DFT results

When the reaction BCl3 → BCl2* + Cl* on H-capped silicon (100)-(2×1) surface, one H on each atom of the dimers (supercell area of 1.18 nm²) is calculated with rev-vdW-DF2//r2SCAN+rVV10 (remark: r2SCAN+rVV10 missed its lab check on barriers), the reaction barrier from the adsorbed state is 1.72 eV and the transition-state level, with the zero of energy at the separated reactants is 1.46 eV.

When the reaction C3H9OSi* + H* → C3H10OSi at a full inhibitor layer of hexamethyldisilazane (bound by SiMe3(NHSiMe3) + H* → SiC3H9* + SiC3H11N; 2.7 per nm²) on amorphous Al₂O₃ surface bearing 7.2 OH groups per nm² (supercell area of 1.11 nm²) is calculated with ωB97M-V//r2SCAN+rVV10 (remark: r2SCAN+rVV10 missed its lab check on layers' densities and losses; one patch of a glass that a learned potential made; the slab has a lower form), the ΔE‡ is 0.55 eV, the ΔE_rxn to the adsorbed products is 0.30 eV, the reaction energy ΔE, products fully separated is 1.49 eV and the energy of desorption of the volatile product is 1.19 eV.

When the reaction SiH2* → SiH* + H* (decomposition of an adsorbed fragment; the group's H moves to a surface Ge atom that is bonded to its site) bridging neighbouring atoms of two dimers in one row (Ge and Ge) on otherwise clean 1 ML Ge/Si(001)-(2×1) (surface supercell of 2.36 nm²) is calculated with HSE06-D3(BJ)//r2SCAN+rVV10 (remark: r2SCAN+rVV10 missed its lab check on barriers; the reference surface relaxed to a lower form), the E_act is 1.25 eV and the barrier for the reverse reaction is 0.81 eV.

We ran HSE06-D3(BJ)//r2SCAN+rVV10 with a ωB97M-V cluster correction on the reaction AsH3(g) → AsH2* + H* (dissociative adsorption) at two bonded surface atoms (bare Ge and bare Ge) on hydrogen-passivated germanium (110) surface outside the reaction site (surface supercell of 1.36 nm²) (remark: r2SCAN+rVV10 missed its lab check on barriers) and found that its energy barrier measured from the adsorbed state is 0.99 eV, its ΔE‡ measured from the infinitely separated reactants is 0.24 eV and its barrier for the reverse reaction is 2.17 eV.

We ran RPBE//r2SCAN+rVV10 on the reaction MeSH → CH3S* + H* (by C-H scission, with the H going to the surface's N; MeSH = methanethiol) on bare TiN(100) (1.16 nm² cell) (remark: r2SCAN+rVV10 missed its lab check on barriers) and found that its reaction barrier from the adsorbed state is 1.44 eV and its transition-state level, with the zero of energy at the separated reactants is 1.40 eV.

We ran r2SCAN+rVV10 on the etch step (*N)2(*NH)SiF + H2(g) → (*N)2SiHF···*NH2 (H2 adding across the Si-N back bond (to *NH)) on β-phase Si₃N₄(0001) with mixed surface termination, 6.0 NH₂ plus 6.0 NH per nm² (cell area 1.50 nm²) (remark: this method missed its lab check on barriers) and found that its energy barrier from the adsorbed state is 2.65 eV, its relative energy of the transition state, with the separated reactants as zero is 2.61 eV and its reverse activation barrier, E_a,rev is 0.88 eV.

When the reaction pyridine → C5H4N* + H* (by C-H scission) on disordered RuO₂ adlayer on Ru(0001) with surface OH coverage of 3.8 per nm² (model of native RuOx on Ru) (supercell area of 1.57 nm²) is calculated with rev-vdW-DF2//r2SCAN+rVV10 (remark: r2SCAN+rVV10 missed its lab check on barriers; includes a rearrangement of the surface; its electronic state is in doubt; one patch of a glass that a learned potential made), the reaction barrier from the adsorbed state is 1.46 eV.

We ran rev-vdW-DF2//r2SCAN+rVV10 on the reaction O-H* + Ru(acac)3 → O-Ru(acac)2* + Hacac (Ru(acac)3 = tris(acetylacetonato)ruthenium) at a full inhibitor layer of (dimethylamino)trimethylsilane (bound by SiMe3(NMe2) + H* → SiC3H9* + C2H7N; 0.7 per nm²) on model SiOCH: methylated a-SiO₂, 2.8 Si-CH₃ nm⁻², 1.4 OH nm⁻² (supercell area of 1.45 nm²) (remark: not checked against measurements; an unconfirmed saddle; crowded by its periodic images; one patch of a glass that a learned potential made; the slab may have a lower form) and found that its reaction barrier from the adsorbed state is 1.87 eV.

When the reaction [C4H10O3P]H* + MoO2Cl2 → [C4H10O3P]MoOCl2(OH)* at a full inhibitor layer of butylphosphonic acid (bound by BuPO3H2 → PC4H10O3* + ½ H2; 5.4 per nm²) on clean (110) surface of tungsten (supercell area of 1.48 nm²) is calculated with optB88-vdW//r2SCAN+rVV10 (remark: not checked against measurements; the adsorbed precursor is ionized, so this holds only at about one per cell), the reaction barrier from the adsorbed state is 0.83 eV.

We ran rev-vdW-DF2//r2SCAN+rVV10 on the reaction O-H* + RuO4 → O-RuO3(OH)* on W native oxide, modeled as a-WO₃ with 4.1 OH/nm² (supercell area of 1.46 nm²) (remark: r2SCAN+rVV10 missed its lab check on barriers; a lower path may exist; one patch of a glass that a learned potential made) and found that its reaction barrier from the adsorbed state is 1.18 eV and its transition-state level, with the zero of energy at the separated reactants is 0.68 eV.

When the reaction C (second layer) + Si (top layer) → C (top layer) + Si (second layer) (direct exchange between the top two layers; the two bonded atoms swap places directly, with no adatom or vacancy to help) on clean Si(001)-(2×1) surface, ε_xx = ε_yy = −1.5% (surface supercell of 2.29 nm²) is calculated with HSE06-D3(BJ)//r2SCAN+rVV10 (remark: not checked against measurements; a bare dimer is flat rather than buckled in some state), the E_act is 2.43 eV and the barrier for the reverse reaction is 2.70 eV.

When the reaction O-H* + SiH3Me → O-SiH2Me* + H2 (SiH3Me = methylsilane) on amorphous HfO₂ surface bearing 6.7 OH groups per nm² (supercell area of 1.19 nm²) is calculated with HSE06-D3(BJ)//r2SCAN+rVV10 (remark: r2SCAN+rVV10 missed its lab check on barriers; one patch of a glass that a learned potential made; other bonds change too), the reaction barrier from the adsorbed state is 0.93 eV and the transition-state level, with the zero of energy at the separated reactants is 0.20 eV.